Calculated properties

Formula	Space group	System	Method	Remark	Residual (zero-temperature) resistivity [micro-ohm cm]	Residual electrical resistivity normalized by defect concentration [μΩ cm per % of sites]
Ta	Im-3m	randomly placed In atoms on Ta sites, 12.0 per 100 lattice sites, atoms at rest, averaged over directions	r2SCAN + Kubo-Greenwood on PBEsol geometries	-	79.8	6.6
NiAl	Pm-3m	randomly placed Ge atoms on Al sites, 25.0 per 100 lattice sites, or 50% of the Al sites, atoms at rest, averaged over directions	PBEsol + Kubo-Greenwood	-	17.6	0.70
cubic iridium (Ir)	#225	random substitution of iridium by palladium, concentration of 12.0 per 100 host sites, no thermal vibrations, isotropic average	r2SCAN + Kubo-Greenwood on PBEsol geometries	spin-orbit coupling, which is left out, would probably raise it	15.6	1.3
orthorhombic titanium disilicide (TiSi<sub>2</sub>)	#70	random substitution of titanium by ruthenium, 9% of Ti sites, equivalent to 2.9 per 100 total lattice sites, no thermal vibrations, isotropic average	PBEsol + Kubo-Greenwood	-	93.9	33
orthorhombic zirconium disilicide (ZrSi<sub>2</sub>)	#63	random substitution of zirconium by silicon, 18% of Zr sites, equivalent to 5.9 per 100 total lattice sites, no thermal vibrations, isotropic average	r2SCAN + Kubo-Greenwood on PBEsol geometries	many defects may have changed form on relaxing; not fully relaxed	142	24
trigonal Al<sub>3</sub>Ni<sub>2</sub>	#164	random substitution of nickel by fluorine, 15% of Ni sites, equivalent to 6.0 per 100 total lattice sites, no thermal vibrations, isotropic average	PBEsol + Kubo-Greenwood	many defects may have changed form on relaxing	114	19
Al3Sc	Pm-3m	randomly placed Si atoms on Al sites, 5.8 per 100 lattice sites, or 8% of the Al sites, atoms at rest, averaged over directions	r2SCAN + Kubo-Greenwood on PBEsol geometries	-	11.6	2.0
cubic elemental rhodium (Rh)	#225	random substitution of rhodium by antimony, concentration of 2.9 per 100 host sites, no thermal vibrations, isotropic average	PBEsol + Kubo-Greenwood	-	10.9	3.8